compound & system & theory & remark & segregation energy at the most stable site, relative to a substitutional site in bulk NiSi (negative = favorable segregation) [eV] \\
\hline
Mg_Ni substitutional defect at the (110) twin boundary in MnP-type NiSi & 1 solute atom per 0.68 nm² & GGA-PBEsol & not checked against measurements & -0.80 \\